Calculated properties

Cu4Si5S8 (space group I-4m2, No. 119) was studied in an NMR calculation (GIPAW in r2SCAN-L, calibrated on measured shifts), where its mean ²⁹Si NMR shift equals 0 ppm.
Within DFT (PBEsol), the (31-1) surface plane of Y4ZrRuRhN (space group C2, No. 5) is found to have a surface energy γ of 1.4 J/m2.
Ca5Si2N6 (space group C2/m, No. 12) was studied in r2SCAN meta-GGA, where its formation energy per atom equals -1.3 eV/atom.
Within Boltzmann equation in r2SCAN, KMgCrO4F (space group Pna21, No. 33) (temperature: 300) is found to have a mean ratio of phonon line width to phonon frequency at 300 K (DFT-BTE, r2SCAN) of 4.56 % and a wave-like tunneling fraction of the lattice thermal conductivity at 300 K from the Boltzmann transport equation with r2SCAN of 58.63 %.